First-principles data

Q: What does HSE give for orthorhombic MgCuAl [Imma, no. 74] (pressure: 5 GPa)?
A: The density of states within about 0.2 eV of the Fermi level is 0.190 states/eV per atom.